Computed values

We ran PBEsol on HSE06 bands + SOC on tetragonal ordered AlP0.5As0.5 (space group P-4m2, #115) ((001)-plane biaxial strain: +1.5%) and found that its hole mobility at 300 K (in the strained plane, on average) is 176.3 cm²/(V s).